r²SCAN predicts that Ga4Nb3Ti [Pmn21] has a mean imaginary dielectric constant ε₂ due to interband transitions at wavelengths of 800 to 2500 nm of 46.
r²SCAN predicts that Sc6CO2N2 [C2/m] has a mean imaginary dielectric constant ε₂ due to interband transitions at wavelengths of 800 to 2500 nm of 11.
r²SCAN gives Ir2EuLaB2N2 [P4mm] a mean imaginary dielectric constant ε₂ due to interband transitions at wavelengths of 800 to 2500 nm of 19.
r²SCAN gives Pd6Pt5Sn [Cmmm] a mean imaginary dielectric constant ε₂ due to interband transitions at wavelengths of 800 to 2500 nm of 58.
r²SCAN predicts that AlLaSi2 [P-3m1] has a mean imaginary dielectric constant ε₂ due to interband transitions at wavelengths of 800 to 2500 nm of 19.
r²SCAN gives Cu3Pt [I4/mmm] a mean imaginary dielectric constant ε₂ due to interband transitions at wavelengths of 800 to 2500 nm of 44.
r²SCAN predicts that NiYGe3 [Cmmm] has a mean imaginary dielectric constant ε₂ due to interband transitions at wavelengths of 800 to 2500 nm of 26.
r²SCAN predicts that Y5BSe4 [I4/m] has a mean imaginary dielectric constant ε₂ due to interband transitions at wavelengths of 800 to 2500 nm of 4.1.
r²SCAN predicts that Ti2CuZn [P4/mmm] has a mean imaginary dielectric constant ε₂ due to interband transitions at wavelengths of 800 to 2500 nm of 24.
r²SCAN gives Ga4CuCoSc2 [Amm2] a mean imaginary dielectric constant ε₂ due to interband transitions at wavelengths of 800 to 2500 nm of 29.
r²SCAN gives ZnPdIrTi [I-4m2] a mean imaginary dielectric constant ε₂ due to interband transitions at wavelengths of 800 to 2500 nm of 25.
r²SCAN predicts that IrCo2Fe [P4/mmm] has a mean imaginary dielectric constant ε₂ due to interband transitions at wavelengths of 800 to 2500 nm of 32.
r²SCAN predicts that InZnMg14 [P4/mmm] has a mean imaginary dielectric constant ε₂ due to interband transitions at wavelengths of 800 to 2500 nm of 62.
r²SCAN gives Ni2ZrYP2 [P63/mmc] a mean imaginary dielectric constant ε₂ due to interband transitions at wavelengths of 800 to 2500 nm of 18.
r²SCAN predicts that Al2Ni4TiHf [P-6m2] has a mean imaginary dielectric constant ε₂ due to interband transitions at wavelengths of 800 to 2500 nm of 22.
r²SCAN gives Ti2NiP [P21/m] a mean imaginary dielectric constant ε₂ due to interband transitions at wavelengths of 800 to 2500 nm of 38.
r²SCAN gives In2Nb2Ti4C [I4/mmm] a mean imaginary dielectric constant ε₂ due to interband transitions at wavelengths of 800 to 2500 nm of 31.
r²SCAN gives BaCu2Sb2 [I4/mmm] a mean imaginary dielectric constant ε₂ due to interband transitions at wavelengths of 800 to 2500 nm of 22.
r²SCAN gives RhPdPt2 [P4/mmm] a mean imaginary dielectric constant ε₂ due to interband transitions at wavelengths of 800 to 2500 nm of 56.
r²SCAN predicts that IrYLa2Sr [P4/mmm] has a mean imaginary dielectric constant ε₂ due to interband transitions at wavelengths of 800 to 2500 nm of 27.
r²SCAN gives InHf2N [R3m] a mean imaginary dielectric constant ε₂ due to interband transitions at wavelengths of 800 to 2500 nm of 23.
r²SCAN gives Ti3TaN2 [Cmcm] a mean imaginary dielectric constant ε₂ due to interband transitions at wavelengths of 800 to 2500 nm of 26.
r²SCAN gives Zn2Ga4Al [R-3m] a mean imaginary dielectric constant ε₂ due to interband transitions at wavelengths of 800 to 2500 nm of 97.
r²SCAN gives NbWMo2 [P4/mmm] a mean imaginary dielectric constant ε₂ due to interband transitions at wavelengths of 800 to 2500 nm of 29.